Computed values

Calculations on the (110) surface of Ti2RuNiSb2 (I-42d) (d_slab = 8.5 Å) with r²SCAN+rVV10 yield a surface formation energy of 1.94 J m⁻².
With PET-OMat-S (machine-learned potential), we obtain for the (100) surface of In4GeS3 (Pmmn) (d_slab = 8.3 Å) a surface formation energy of 0.22 J m⁻².
Calculations on the (11-20) surface of Ca2BiS (R-3m) (d_slab = 4.0 Å) with DFT-PBEsol yield a surface formation energy of 0.65 J m⁻².
Calculations on the (11-20) surface of SrNiGe2 (R-3m) (8.0 Å film) with BEEF-vdW (remark: doubtful: it includes the strain energy of another functional's geometry) yield a surface formation energy of 0.78 J m⁻².
With DFT-PBEsol, we obtain for the (10-10) surface of Pb3CdS2Se2 (R-3m) (3.6 Å film) a surface formation energy of 0.44 J m⁻².
Calculations on the (110) surface of ordered Zr0.8Ti0.2Zn (P4/mmm) (d_slab = 4.6 Å) with DFT (r2SCAN) yield a surface formation energy of 1.87 J m⁻².
Calculations on the (111) surface of selenium (Se) (Pm-3m) (d_slab = 6.4 Å) with DFT (r2SCAN) yield a surface formation energy of 0.69 J m⁻². When Se (P3121) is measured, the mean surface energy is 0.291 J/m² (sessile drop).
With DFT (LDA), we obtain for the (100) surface of NaCd2InS4 (I-42m) (d_slab = 9.0 Å) (remark: doubtful: it includes the strain energy of another functional's geometry) a surface formation energy of 0.68 J m⁻².
Calculations on the (001) surface of Hf2NiC (Cmcm) (d_slab = 8.4 Å) with MACE-MPA-0 (machine-learned potential) yield a surface formation energy of 2.22 J m⁻².
With hybrid DFT (HSE06), we obtain for the (010) surface of orthorhombic barium vanadium sulfide (d_slab = 5.7 Å) (remark: doubtful: it includes the strain energy of another functional's geometry) a surface formation energy of 0.26 J m⁻².
With hybrid DFT (HSE06), we obtain for the (010) surface of Mg4CuIn (C2/c) (d_slab = 12.4 Å) (remark: doubtful: it includes the strain energy of another functional's geometry) a surface formation energy of 0.61 J m⁻².
With SOGGA, we obtain for the (110) surface of TaCoNiAl (F-43m) (d_slab = 6.3 Å) (remark: doubtful: it includes the strain energy of another functional's geometry) a surface formation energy of 2.37 J m⁻².